First-principles data

Q: What does r2SCAN+rVV10 give for P63/mmc Sr(0001) on P63/mmc Nd(0001)?
A: The work of separation per unit area is 1.26 J m-2, the closest atomic contact across the interface is 3.66 Å and the contact potential difference Φ(Sr) − Φ(Nd) is -0.529 eV.

Q: What does r2SCAN+rVV10 give for TiPtGe(110) (F$\bar{4}$3m) deposited on LaAlO$_{3}$(110) (Pm$\bar{3}$m)?
A: The work of separation per unit area is 2.03 J m-2, the closest atomic contact across the interface is 1.84 Å and the interface dipole potential is 0.490 eV.

Task: estimate the r2SCAN+rVV10 result for GeSe(100) (Pnma) deposited on ScPtSb(110) (F$\bar{4}$3m).
Answer: work of separation per unit area 0.914 J m-2, closest atomic contact across the interface 2.47 Å and interface dipole potential 0.0582 eV

Q: What does r2SCAN+rVV10 give for Bi$_{2}$Al$_{4}$O$_{9}$(100) (Pbam) deposited on BaMgF$_{4}$(010) (Cmc2$_{1}$)?
A: The work of separation per unit area is 0.712 J m-2, the closest atomic contact across the interface is 2.43 Å and the interface dipole potential is -1.38 eV.

Q: What does r2SCAN+rVV10 give for HfMo$_{2}$(110) (Fd$\bar{3}$m) deposited on Cu$_{6}$Sn$_{5}$(001) (C2/c)?
A: The work of separation per unit area is 3.55 J m-2, the closest atomic contact across the interface is 2.58 Å and the contact potential difference Φ(HfMo$_{2}$) − Φ(Cu$_{6}$Sn$_{5}$) is -0.345 eV.

Q: What does r2SCAN+rVV10 give for Pd$_{2}$Ge(10$\bar{1}$0) (P$\bar{6}$2m) deposited on HfZrO$_{4}$(101) (P$\bar{1}$) [baddeleyite (-101)] (remark: this method failed a lab check: work of separation)?
A: The work of separation per unit area is 1.30 J m-2.

Task: estimate the r2SCAN+rVV10 result for Fddd Sc2Se3(001) on Fm-3m KBr(100).
Answer: work of separation per unit area 0.397 J m-2, closest atomic contact across the interface 2.75 Å and interface dipole potential 1.08 eV

Q: What does r2SCAN+rVV10 give for BaSiF$_{6}$(10$\bar{1}$0) (R$\bar{3}$m) deposited on Ag$_{2}$BaGeS$_{4}$(001) (I$\bar{4}$2m)?
A: The work of separation per unit area is 0.567 J m-2, the closest atomic contact across the interface is 2.77 Å and the interface dipole potential is -0.476 eV.